Simulation summary

[GGA-PBEsol] CaEu3Se4 (Cmmm, no. 65): non-f band gap (PBEsol, valence from the Hubbard-I limit) = 1.5 eV
[r2SCAN meta-GGA] tetragonal MnCuAs (P4/nmm): formation energy per atom = -0.17 eV per atom
[r2SCAN+U+V] LiNi2F5 (I41/amd, no. 141), element: Ni: mean Hubbard parameter U from r2SCAN linear-response calculations = 5.57 eV, r2SCAN linear-response inter-site V averaged over the ligands = 0.74 eV
[r2SCAN meta-GGA] Lu2Co5B4 (Fmmm, no. 69): density = 9.61 g/cc, signed distance to the hull of all other phases (positive above) = 15 meV atom⁻¹, E_coh per atom = 5.66 eV per atom, density of states at the Fermi level = 0.36 per eV per atom
[r2SCAN meta-GGA] Li8Fe3N6 (Cc, no. 9): formation energy per atom = -0.51 eV per atom
[r2SCAN meta-GGA] LuYSe2F2 (Immm): formation energy per atom = -3.11 eV per atom
[r2SCAN meta-GGA] Mn2Fe2PdZn (P4/nmm, no. 129): V/N = 13.4 Å³ per atom
[r2SCAN+rVV10] LiEuP (P63/mmc, no. 194): largest atom-resolved magnetic moment = 6.83 Bohr magnetons, saturation magnetisation μ_0M_s = 1.34 T, absolute DOS spin polarization at EF = 100 %, magnetic energy difference ΔE = E_other − EFM (lowest-energy other order) = 21 meV per magnetic atom
[r2SCAN meta-GGA] KCu3V4O12 (Im-3, no. 204): V/N = 9.6 Å³ per atom
[r2SCAN meta-GGA] Cs2WO4 (C2/m, no. 12): formation energy per atom = -2.38 eV per atom
[r2SCAN meta-GGA] VMo3Si8 (P4/mmm, no. 123): density = 5.92 g/cc, signed distance to the hull of all other phases (positive above) = 23 meV atom⁻¹, E_coh per atom = 5.35 eV per atom, density of states at the Fermi level = 0.31 per eV per atom
[r2SCAN meta-GGA] Co6RhIr (Fm-3m): total magnetic moment per atom = 1.74 μB per atom
[r2SCAN meta-GGA] Rh5Ga2As (Pbam, no. 55): formation energy per atom = -0.55 eV per atom
[PBEsol+DMFT at 600 K, paramagnetic] SrCuPt2O6 (Cmmm), double counting: following, kelvin: 600: largest long-lived local moment along one axis in paramagnetic DMFT = 0.8 Bohr magnetons, largest single-axis instantaneous local moment from dynamical mean-field theory = 0.93 Bohr magnetons
[r2SCAN+rVV10] Cs7Mn2Br11 (C2/m, no. 12): calculated minimum direct energy gap = 2.85 eV
[r2SCAN meta-GGA] Th3Rh2HgPb3 (P63mc, no. 186), spin-unpolarized: formation energy per atom = -0.61 eV per atom